Compound & Space group & Theory & D(E$_{F}$) [per eV per atom] \\
\hline
Ir$_{2}$RuZr & P4/mmm & r2SCAN & 1.02 \\